Computed values

r2SCAN+U run on Ca6Co3FeO12 [C2] finished: energy offset ΔE to the next same-spin valence band = 0.04 eV
r2SCAN+rVV10 run on Hg2SiSe4 [I-4] finished: splitting of the top two valence bands = 0.00 eV
r²SCAN run on K3TcO4 [Pmn21] finished: energy above the ground-state hull = 13 meV atom⁻¹, energy of cohesion = 4.23 eV atom⁻¹, density = 3.01 g/cm³
r2SCAN+rVV10 run on BaSn3Te4 [Cmmm] finished: effective hole mass along the crystallographic c axis = 0.058 m_e, hole effective mass along [010] = 0.10 m_e, hole effective mass along a = 0.13 m_e
r²SCAN run on SrIrZn2 [Cmcm] finished: hyperbolic window width = 0.00 eV, ⟨ε2^inter⟩ (800–2500 nm) = 24
r2SCAN+rVV10 shifted to the HSE06 gap run on BaPb4Cl10 [R-3m] finished: E_onset (direct absorption, α = 1/μm) = 5.03 eV, calculated offset of the absorption onset above the band gap = 0.43 eV, E_onset (direct absorption, α = 10/μm) = 5.20 eV, optical absorption coefficient for vertical transitions at a wavelength of 589 nm = 0.00 per μm, ideal solar conversion efficiency of a 0.5 micron thick PV cell without phonon-assisted absorption = 0.0 %
r²SCAN run on Sc2Mg3 [R-3m] finished: N_3d(EF) of Sc in states/(eV·Sc atom) = 1.16
r²SCAN run on Ta4CoAl [P4/mcc] finished: R(450 nm) = 53 %, R(550 nm) = 53 %, R(633 nm) = 56 %, R(650 nm) = 56 %
HSE run on TiAtCl2 [Amm2] finished: calculated band gap Eg = 2.29 eV
r2SCAN shifted to the HSE06 gap + SOC run on Rb3BaBi(P2O7)2 [P21] finished: RI at 589 nm (29° from the c axis) = 1.66, nb(589 nm) = 1.66, refractive index at 589 nm in a direction 45° from the a axis = 1.68
r²SCAN run on YbPt3Ga2 [P6/mmm] finished: shortest Pt–Ga distance = 2.55 Å, shortest Yb–Ga distance = 3.21 Å
r2SCAN+U run on Y5Mo2O12 [C2/m] finished: elastic constant C46 = 10.4 GPa